DFT results

trigonal V₂MoI₆ (vanadium molybdenum iodide) (space group P3̄1m) was studied in r2SCAN+U+rVV10, where its atomic volume equals 33 Å³ per atom. Within r2SCAN, orthorhombic SrBi₂ intermetallic (space group Cmcm) is found to have an atomic volume of 34 Å³ per atom.